DFT results

AlH(Me-amd) on Al/Sc-terminated Al₃Sc(111), Me-amd: N,N'-dimethylacetamidinate by rev-vdW-DF2 → shortest Al–Sc bond length between adsorbate and surface 2.75 Å, d_min(Al_ads-Al_surf) 2.78 Å, shortest H–Sc bond length between adsorbate and surface 2.07 Å, Al–N bond length in the adsorbate 1.93 Å, longest C-N bond length in the adsorbate 1.45 Å, Al–C bond length in the adsorbate 2.35 Å